DFT results

At the r2SCAN meta-GGA level, Cr on the Au site (CrAu) in auricupride (AuCu₃) (on 1 of 8 sublattice sites) (remark: doubtful) shows a M_tot per cell of 3.646 μB. At the HSE12s+SOC level, a (11-20)-oriented surface of CaHgBr₂ (R-3m) (14.5 Å thick layer) (remark: doubtful: the result may owe much to the strain of another method's geometry) shows an EA of 2.60 eV.